When HfZrIr6 [P4/mmm] is calculated with DFT-r2SCAN, the Bader volume averaged over Hf sites is 10.8 Å3, the Bader volume averaged over Zr sites is 10.9 Å3 and the Bader volume averaged over Ir sites is 16.9 Å3. When RbPH [P1, triclinic] is calculated with r2SCAN+rVV10, the Bader volume averaged over Rb sites is 30.1 Å3, the Bader volume averaged over P sites is 34.9 Å3 and the Bader volume averaged over H sites is 11.4 Å3.